r2SCAN on r2SCAN+rVV10 geometries predicts that a surface Ru atom (bonded to 9 Ru, and to C of the adsorbate; level with the adsorbate-free surface's top heavy atom; one of 3 alike) beside reacted AlMe2(OiPr) (split into C4H10AlO (on Ru) and CH3 (on Ru)) on adsorbate-free Ru(0001) (coverage 0.99 per nm²) (remark: other products may be lower) has a Bader atomic charge q(Ru) in the electronic ground state of 0.06 e and a Bader charge on core-ionised Ru, counting the hole's positive charge of -0.22 e.